Calculated properties

r²SCAN run on amorphous InGaZnO4 of low density (5.53 g/cm³), In atom (bonded to 5 O; 3.73 Å from the defect) at an O vacancy holding one H (charge -1; as H on metal; the missing O was bonded to 1 In, 1 Ga and 1 Zn; nearest metals Ga at 1.8 Å, Zn at 1.9 Å, In at 2.6 Å, Ga at 2.8 Å and Ga at 3.4 Å) (remark: such values missed their lab check, which had only other elements; a learned potential made the glass; metals trap two of the electrons, and in HSE06 such forms are almost never as stable as charge +1) finished: ¹¹⁵In nuclear quadrupole coupling constant (C_Q) = 173 MHz, quadrupolar asymmetry = 0.59